First-principles data

Si2N2O [Cmc21], C migration by the interstitial mechanism, path: the lowest for long-range travel, charge 0 | DFT-HSE06 (remark: a rival form or path lies close; a doubtful electronic state; not checked against measurements) | ΔP_min, lowest principal value of the transition-state elastic dipole tensor less the orientational average of the ground-state one (P > 0 for expansion) -3.2 eV | intermediate principal value of the saddle-point elastic dipole tensor relative to the orientation-averaged ground state (positive = expansive) 0.8 eV | maximum eigenvalue of the elastic dipole difference P_saddle − ⟨P_gs⟩, with ⟨ ⟩ the average over orientations (positive = expansive) 10.1 eV
amorphous 4:1:1 indium-gallium-zinc oxide, O atom (bonded to 4 In at 2.05 to 2.53 Å), quenched, defect-free, sample ID 7 | DFT-r2SCAN (remark: such values missed their lab check; a learned potential made the glass) | ¹⁷O quadrupolar coupling constant C_Q -3.13 MHz | quadrupolar asymmetry parameter η_Q 0.46